First-principles data

UO6S [No. 144] by r2SCAN, of the electrons alone, at long wavelengths => refr. index 1.676, double refraction 0.023
β-V2O5 by r2SCAN, of the electrons alone, at long wavelengths => refr. index 2.414, double refraction 0.660 [observed: V2O5 (Pmmn): refractive index = 2.42]
zinc-blende LiF [F-43m] by r2SCAN, of the electrons alone, at long wavelengths => refr. index 1.354, double refraction 0.000 [observed: LiF (Fm-3m): refractive index = 1.39 (visible spectrum)]
Lu2BO3F3 [No. 155] by HSE06, of the electrons alone, at long wavelengths => refr. index 1.607, double refraction 0.029
scheelite-type TcAgO4 by r2SCAN, of the electrons alone, at long wavelengths => refr. index 2.262, double refraction 0.048
SrCO3 [No. 186] by r2SCAN, of the electrons alone, at long wavelengths => refr. index 1.628, double refraction 0.151 [observed: SrCO3 (Pnma): refractive index = 1.61 (at 589 nm); SrCO3 (strontianite, Pnma): size of the birefringence = 0.148 (at 589 nm, gamma minus alpha)]
BaGeTe2 [No. 166] by r2SCAN, of the electrons alone, at long wavelengths => refr. index 3.324, double refraction 0.458
AgSb5S8 [No. 2] by r2SCAN, of the electrons alone, at long wavelengths => refr. index 3.315, double refraction 0.667
Nd2Ti2O7 (neodymium titanium oxide) [No. 122] by r2SCAN, of the electrons alone, at long wavelengths => refr. index 2.330, double refraction 0.010
LiTaO2 (lithium tantalum oxide) [No. 160] by r2SCAN, of the electrons alone, at long wavelengths => refr. index 2.702, double refraction 1.130
In-Sn compound In2Sn17 [No. 1] by r2SCAN, of the electrons alone, at long wavelengths => refr. index 4.533, double refraction 0.570
ScNiAs (scandium nickel arsenide) [No. 216] by PBEsol, of the electrons alone, at long wavelengths => refr. index 4.167, double refraction 0.000
Cs2BiReO6 (cesium bismuth rhenium oxide) [No. 15] by r2SCAN, of the electrons alone, at long wavelengths => refr. index 1.728, double refraction 0.115
Bi2HgSe2Cl4 [Pnnm] by PBEsol, of the electrons alone, at long wavelengths => refr. index 2.642, double refraction 0.348
K2ReH9 (potassium rhenium hydride) [No. 189] by r2SCAN, of the electrons alone, at long wavelengths => refr. index 1.640, double refraction 0.003
SrLuCuTe3 (strontium lutetium copper telluride) [No. 63] by r2SCAN, of the electrons alone, at long wavelengths => refr. index 2.849, double refraction 0.187
ordered K0.5Li0.5Br [No. 36] by r2SCAN, of the electrons alone, at long wavelengths => refr. index 1.615, double refraction 0.002
ScTaO4 (scandium tantalum oxide) [No. 109] by PBEsol, of the electrons alone => refr. index 2.296, double refraction 0.085
RbGaO2 (rubidium gallium oxide) [No. 61] by r2SCAN, of the electrons alone, at long wavelengths => refr. index 1.746, double refraction 0.006
Tl2Te3 (thallium telluride) [No. 62] by r2SCAN, of the electrons alone, at long wavelengths => refr. index 4.409, double refraction 1.393
CuZnC3N3 [No. 46] by r2SCAN, of the electrons alone, at long wavelengths => refr. index 1.492, double refraction 0.163
Cu2NaSbS4 [No. 121] by r2SCAN, of the electrons alone, at long wavelengths => refr. index 3.038, double refraction 0.302
Lu2WO3F6 [P3c1] by r2SCAN, of the electrons alone, at long wavelengths => refr. index 1.572, double refraction 0.077
ZnS2C2N2 [No. 43] by r2SCAN, of the electrons alone, at long wavelengths => refr. index 1.541, double refraction 0.244
Sc2Se3 (scandium selenide) [No. 12] by r2SCAN, of the electrons alone, at long wavelengths => refr. index 2.908, double refraction 0.113
ThS2O8 [No. 126] by r2SCAN, of the electrons alone, at long wavelengths => refr. index 1.668, double refraction 0.005
LuAuTe2 (lutetium gold telluride) [No. 113] by r2SCAN, of the electrons alone => refr. index 3.574, double refraction 0.362
CdSe2C2N2 [No. 12] by r2SCAN, of the electrons alone, at long wavelengths => refr. index 1.884, double refraction 0.392
Al2O3 (aluminum oxide) [No. 60] by PBEsol, of the electrons alone, at long wavelengths => refr. index 1.855, double refraction 0.003 [observed: Al2O3 (sapphire, R-3c): refractive index = 1.77 (visible), size of the birefringence = 0.008 (single crystal, at 1053 nm)]
TaLaON2 [No. 9] by r2SCAN, of the electrons alone, at long wavelengths => refr. index 2.971, double refraction 0.385
MgTiO5PF [No. 19] by r2SCAN, of the electrons alone, at long wavelengths => refr. index 1.897, double refraction 0.163
CdI2O6 [No. 4] by PBEsol, of the electrons alone, at long wavelengths => refr. index 2.090, double refraction 0.227